DFT results

LAK gives IrCuAl2 (Cmmm, #65) (remark: doubtful: it includes the strain energy of another functional's geometry) a formation energy of -0.4 eV per atom.
PW91 gives SnSiO4 (F-43m) a calculated energy band gap of 2.8 eV.
DFT-PBEsol predicts that CsLaS2 (R-3m) (+2% biaxial strain in the (0001) plane) has an average volume per atom of 32 A^3/atom.
MACE-MPA-0 (machine-learned potential) gives Fe2CoPd (P4/mmm, #123) an average volume per atom of 13 A^3/atom.
r2SCAN+rVV10 gives Ga4PBi2Sb (I-42m) (+4.5% uniaxial strain along [001]) an E_strain of 10.71 meV per atom and a uniaxial stress σ (positive in tension) of 2.905 GPa.
DFT-r2SCAN gives LiGaC (F-43m, #216) a hole effective mass (harmonic mean over directions) of 0.277 m0.
DFT-PBE gives BaPbOS (R3m) (-1% uniaxial strain along [0001]) an avg. transverse strain εT of 0.273 %.
DFT (LDA) gives TaCoNiSi2 (I-4m2, #119) (keeping the HfCoNiSi2 lattice) a magnetic moment per atom of 0.1 μB per atom.